formula  symmetry  theory  formation energy [eV/atom]
Ga$_{2}$InSi  Pmmm, orthorhombic  r²SCAN  0.2
Ba$_{2}$SrTe$_{3}$  P$\bar{3}$m1, trigonal  PBEsol  -1.8